a free-standing (101) film of 6 cation layers cut from tetragonal (P42/nmc) ZrO2 (indexed on a 3.6 × 3.6 × 5.2 Å cell, bare, doped with 2 Lu for Zr and 1 O vacancy per 45 Å² cell, dopants in the second cation layer) was studied in PBEsol on r2SCAN+rVV10 geometries (remark: the same calculation in r2SCAN+rVV10 missed its lab check; the doped film is only metastable with the dopants in the middle), where its segregation energy from the film's middle (negative if favorable) equals -0.417 eV per Lu.